Calculated properties

Crystal & Space group & Case & Functional & Remark & Result \\
\hline
ordered Hf0.5Zr0.5O2 & Pc & oxygen vacancy defect adjacent to lanthanum incorporated on the zirconium sublattice, O site, 1 Hf + 2 Zr neighbours at a mean 2.11 Å, net moment 1 μB at charge -2 and 0 μB at charge -3 & DD-r2SCAN & one charge is never the lowest (negative U) & mass-weighted structural difference ΔQ = (Σ m_i ΔR_i²)^½ between charge states -2 and -3 2.73 amu^½ Å; ΔR_max between charge states -2 and -3 0.18 Å \\
monoclinic HfO2 & P21/c & Nb on Hf's site next to Sc on Hf's site, charge +1, spin 1/2, about C1 symmetry, nucleus: O with 3 Hf at 2.03 to 2.16 Å, 2.83 Å from the atom with the most spin & hybrid DFT (HSE06) & - & principal component of A(¹⁷O) with the smallest absolute value 0.54 MHz; ¹⁷O A-tensor eigenvalue of intermediate magnitude 0.92 MHz; largest-magnitude principal value of the ¹⁷O hyperfine tensor -19.8 MHz; core-polarization contribution to the ¹⁷O isotropic hyperfine coupling constant 5.70 MHz \\
alpha-Al2O3 & R-3c & Ca on Al's site next to interstitial H, in its lowest form at each charge & hybrid DFT (HSE06) & the supercell may bias an open shell's anisotropy; not checked against measurements & lowest principal value of the force dipole tensor at defect charge q = +2, Fermi level at the top of the valence band (positive when it dilates the crystal) 16.1 eV; elastic dipole tensor, middle principal component, q = +2, E_F at VBM, positive if the defect expands the lattice 24.5 eV; maximum eigenvalue of the elastic dipole tensor P_ij for q = +2 and E_F = E_VBM (positive = expansive) 40.3 eV \\
hydroxylated monoclinic ZrO2(-111) surface (4.5 bridging OH/nm²) & - & As atom (bonded to 3 H, and to Zr of the surface) of intact adsorbed AsH3, adsorbed at an areal density of 0.75/nm² & r2SCAN+rVV10 & - & arsenic–hydrogen bond length 1.51 Å; arsenic–zirconium bond distance to the surface 3.09 Å; height h above the top non-H atom of the adsorbate-free slab 1.4 Å \\
gaseous IrOF3 & - & name: trifluorooxoiridium & G0W0@ωB97X-D3(BJ)//ωB97X-D3(BJ) & not checked against measurements & binding energy of occupied level 1, counted from the highest, with levels of like energy grouped 11.7 eV; binding energy of occupied level 2, counted from the highest, with levels of like energy grouped 12.1 eV; binding energy of occupied level 3, counted from the highest, with levels of like energy grouped 14.4 eV; binding energy of occupied level 4, counted from the highest, with levels of like energy grouped 15.0 eV; binding energy of occupied level 5, counted from the highest, with levels of like energy grouped 15.6 eV; binding energy of occupied level 6, counted from the highest, with levels of like energy grouped 15.8 eV \\
P-doped amorphous SiO2 (PSG) with eight Si atoms for every P atom (simulation cell Si32P4O74) & - & reaction Si-O + CH3OH → Si-OCH3 + H-O of one molecule with one Si-O bond, a single typical 1.62 Å bond between the attacked Si (bound to 4 O) and the leaving O (bound to 2 Si, bond angle 131°) & PBE0-D3(BJ) on r2SCAN+rVV10 geometries & not checked against measurements; the glass is a bond-switching model & pre-reaction complex (PRC) formation energy from the free gas molecule and the empty glass host -0.21 eV \\
seventh transition state in the aqueous cleavage of the Si-N bond of Si(NHSiH3)2F-NHSiH3 (a cluster model of silicon nitride) by water (helped by H3PO4) & - & 3 further explicit waters, etchant at 1 mol/L, associative path; at this point: Si-N breaks & ωB97M-V/SMD//B3LYP-D4 & - & Si-N Wiberg bond order (bond to the leaving group) 0.13; q_IAO(central Si) 1.88 e; partial charge on the leaving nitrogen from intrinsic atomic orbital analysis -1.01 e \\
wet-etch cleavage of the Si-C bond of Si(OH)3-CH2F by HF in water (cluster stand-in for an as-deposited or plasma-exposed low-k film) & - & extra explicit waters: 3, etchant: 1 M, mechanism: associative & B3LYP-D4/C-PCM & this method missed its lab check & free energy difference at 25 °C between the two points that fix the ωB97M-V barrier (upper minus lower) 166.8 kJ mol⁻¹ \\